Computed values

Task: estimate the HSE06 result for Ni4Bi2Sb2AsP3 [P1, #1] (remark: doubtful: it includes the strain energy of another functional's geometry).
Answer: E_mix (ref. Ni2BiSbAs2 and Ni2BiSbP2, both P21) 7.599 meV per atom